DFT results

rev-vdW-DF2 predicts that the surface reaction SiCl4* → SiCl3* + Cl* on CoSi (100), Co/Si-terminated, carrying 1.9 Cp per nm² beforehand (lateral cell area: 1.56 nm²) (remark: this method missed its lab check on clean surfaces' barriers; any barrier to entering the layer is left out; DFT didn't follow the whole path) has a TS energy vs. gas-phase reactant of -0.34 eV. rev-vdW-DF2 gives the reaction TiCpCl3* → TiCl3* + (Cp)* on Al-terminated Al3Ti(110) precovered with 17.1 H per nm² (lateral cell area: 1.4 nm²) (remark: this method missed its lab check on clean surfaces' barriers; the layer rearranges into a higher form than its reference, and a lower one may exist; the search may have missed a lower arrangement of the layer; the path may rise further; any barrier to entering the layer is left out; only an estimate, as no saddle converged) a TS energy vs. gas-phase reactant of 0.21 eV. optB88-vdW//rev-vdW-DF2 predicts that Si2Cl6(ads) → SiCl2SiCl3(ads) + Cl(ads) on Si-terminated NbSi2(10-12), CH3O-precovered at 3.9 nm⁻² (lateral cell area: 1.53 nm²) (remark: the same calculation in rev-vdW-DF2 missed its lab check on clean surfaces' barriers; the layer rearranges into a higher form than its reference, and a lower one may exist; any barrier to entering the layer is left out) has a TS energy vs. gas-phase reactant of -0.42 eV. rev-vdW-DF2 predicts that the reaction CH3OH* → CH3O* + H* on Ru(0001) precovered with 2.9 CH2CHCH2 per nm² (1.02 nm² cell) (remark: this method missed its lab check on clean surfaces' barriers; any barrier to entering the layer is left out) has a TS energy vs. gas-phase reactant of -0.03 eV. rev-vdW-DF2 gives the reaction N2H4* → 2 NH2* on Rh(211) precovered with 1.7 (MeCp) per nm² (lateral cell area: 1.78 nm²) (remark: this method missed its lab check on clean surfaces' barriers; the layer has a lower arrangement that the search missed; any barrier to entering the layer is left out) a TS energy vs. gas-phase reactant of -1.08 eV. rev-vdW-DF2 gives bond scission in Ta(CH3)3Cl2* to give Ta(CH3)2Cl2* and CH3* on Al-terminated Al3Ta(110) with a pre-existing Ta adlayer of 17.9 atoms per nm² (lateral cell area: 1.4 nm²) (remark: this method missed its lab check on clean surfaces' barriers; DFT didn't follow the whole path; further bonds break past the saddle) a TS energy vs. gas-phase reactant of -5.17 eV. rev-vdW-DF2 predicts that the reaction Sc(acac)3* → Sc(acac)2* + acac* on Al/Sc-terminated Al3Sc(111) precovered with 15.3 Al per nm² (2.03 nm² cell, acac: acetylacetonate) (remark: this method missed its lab check on clean surfaces' barriers; the barrier may be far too high, as the path may not begin at the reactant's lowest pose; the surface itself rearranges; DFT didn't follow the whole path) has a TS energy vs. gas-phase reactant of -1.45 eV. r2SCAN+rVV10//rev-vdW-DF2 predicts that the reaction SiH3Cl* → SiH2Cl* + H* on Si-terminated Mo3Si(110) precovered with 17.0 O per nm² (1.35 nm² cell) (remark: the same calculation in rev-vdW-DF2 missed its lab check on clean surfaces' barriers; the layer has a lower arrangement that the search missed; the surface itself rearranges; counts from the reactant's rearranged layer; the top may be too high, as its layer is in a higher form than the reactant's; the search may have missed a lower arrangement of the layer; may include a further rebuilding of the surface; only an estimate, as no saddle converged) has a TS energy vs. gas-phase reactant of 4.27 eV. optB88-vdW//rev-vdW-DF2 predicts that SiH3Cl(ads) → SiH3(ads) + Cl(ads) on Si-terminated TaSi2(10-12), CH3-precovered at 7.9 nm⁻² (lateral cell area: 1.53 nm²) (remark: the same calculation in rev-vdW-DF2 missed its lab check on clean surfaces' barriers; the layer has a lower arrangement that the search missed; the barrier may be far too high, as the path may not begin at the reactant's lowest pose; the saddle has no imaginary mode on a rigid slab; the surface itself rearranges; further bonds break past the saddle) has a TS energy vs. gas-phase reactant of 0.68 eV and a change in apparent activation energy relative to the clean surface, both measured from the gas phase of 1.18 eV. optB88-vdW//rev-vdW-DF2 predicts that the dissociation of adsorbed NH3 into adsorbed NH2 and H on NH-precovered Mo(321) (14.4 NH per nm²) (lateral cell area: 1.11 nm²) (remark: the same calculation in rev-vdW-DF2 missed its lab check on clean surfaces' barriers; the search may have missed a lower arrangement of the layer; any barrier to entering the layer is left out) has a TS energy vs. gas-phase reactant of -0.21 eV. rev-vdW-DF2 gives CH3CH2OH* dissociation to CH2CH2OH* + H* on Cl/Ir(111) with 7.8 Cl atoms/nm² (lateral cell area: 1.03 nm²) (remark: this method missed its lab check on clean surfaces' barriers; the barrier may be too high, as the path starts above the reactants' lowest state; the search may have missed a lower arrangement of the layer) a TS energy vs. gas-phase reactant of 0.65 eV and a change in apparent activation energy relative to the clean surface, both measured from the gas phase of 0.81 eV. r2SCAN+rVV10//rev-vdW-DF2 predicts that the reaction IrCl(CO)3* → IrCl(CO)2* + CO* on Al/Ir-terminated IrAl(110) precovered with 7.8 H per nm² (lateral cell area: 1.02 nm²) (remark: the same calculation in rev-vdW-DF2 missed its lab check on clean surfaces' barriers; the layer rearranges into a higher form than its reference, and a lower one may exist; further bonds break past the saddle) has a TS energy vs. gas-phase reactant of -3.17 eV and a change in apparent activation energy relative to the clean surface, both measured from the gas phase of 0.17 eV. r2SCAN+rVV10//rev-vdW-DF2 predicts that the decomposition of surface-bound SiH2I2 to surface-bound SiHI2 and H on Si-terminated IrSi(011) (b < a < c) bearing an Ir precoverage of 19.1 per nm² (lateral cell area: 1.57 nm²) (remark: the same calculation in rev-vdW-DF2 missed its lab check on clean surfaces' barriers; the saddle has no imaginary mode on a rigid slab; the surface itself rearranges) has a TS energy vs. gas-phase reactant of -1.55 eV. RPBE//rev-vdW-DF2 predicts that the surface reaction SiH2I2* → SiH2I* + I* over PtSi(011), Si-terminated, axes b < a < c, with a preadsorbed Si density of 15.8 per nm² (lateral cell area: 1.58 nm²) (remark: the search may have missed a lower arrangement of the layer) has a TS energy vs. gas-phase reactant of 0.61 eV. RPBE//rev-vdW-DF2 gives the reaction Ni(CH2CHCH2)2* → Ni(CH2CHCH2)* + CH2CHCH2* on Ni/Si-terminated NiSi(111) precovered with 5.2 Cl per nm² (1.16 nm² cell) (remark: the layer rearranges into a higher form than its reference, and a lower one may exist; the search may have missed a lower arrangement of the layer) a TS energy vs. gas-phase reactant of 0.62 eV. RPBE//rev-vdW-DF2 predicts that the reaction Ru(acac)3* → Ru(acac)2* + acac* on Al-terminated RuAl(100) precovered with 2.5 CH3 per nm² (1.61 nm² cell, acac: acetylacetonate) (remark: any barrier to entering the layer is left out; DFT didn't follow the whole path) has a TS energy vs. gas-phase reactant of -0.41 eV.